Calculated properties

| Compound | Symmetry | Method | Energy of formation [eV per atom] | experiment |
|---|---|---|---|---|
| Li3PO4 | Pnma | r²SCAN | -2.6 | Li3PO4 (phase not stated): formation enthalpy = -2095.8 kJ/mol (298.15 K) |